HSE gives V_O defect in the interface region of a-La2O3 on a-SiO2 (distance to interface 2 = 2.2 Å, in a-La2O3, La coordination number 4) (remark: one site in one model; the glass itself may hold the carrier; a nearby site is lower; a lower state of another sort isn't counted; this method missed its lab check) an E(+1/0) − EV, with EV of amorphous La2O3 of 3.94 eV, an E_CBM(a-La2O3) − ε(+1/0) of 0.79 eV, an E(+1/0) − EV, with EV of amorphous SiO2 of 6.06 eV and an E_CBM(a-SiO2) − ε(+1/0) of 1.41 eV.